DFT results

crystal  space group  functional  volume [Å³ per atom]
WTa<sub>5</sub>Nb  Cm  GGA-PBEsol  17
Mg2Zn4S5Se  P1  HSE  21